{"compound": "niobium carbide (Nb2C)", "space_group": "P-3m1", "system": "-1.2% uniaxial strain along [0001]", "method": "DFT (r2SCAN)", "a [angstrom]": 3.141, "unit cell dimension c [angstrom]": 4.923, "theoretical density [g/cm3]": 7.808, "⟨dNN⟩ [angstrom]": 2.195, "minimum distance from C to its nearest neighbors [angstrom]": 2.195, "largest C–ligand distance in the first coordination shell [angstrom]": 2.195, "expt.": "unstrained Nb2C (Mo2C type, P-3m1): a = 3.122, c = 4.964 Å, density 7.85 g/cm³ (x-ray)"}
{"compound": "Al1 B2 N3", "space_group": "Cm", "system": "at 7.5 GPa", "method": "RS-DDH", "theoretical band gap Eg [eV]": 4.31}
{"compound": "ordered In1.5Al0.5Se3", "space_group": "R3", "system": "-0.75% biaxial strain in the (0001) plane", "method": "rev-vdW-DF2", "density of states N(E) averaged over approximately EF ± 0.2 eV [states/eV per atom]": 0.117}
{"compound": "ordered Cd0.2Zn0.8Se0.6Te0.4", "space_group": "R3m", "method": "PBEsol+D3", "remark": "doubtful: the gap is so narrow that the bands may be crossed or inverted", "theoretical Eg (direct) [eV]": 0.033}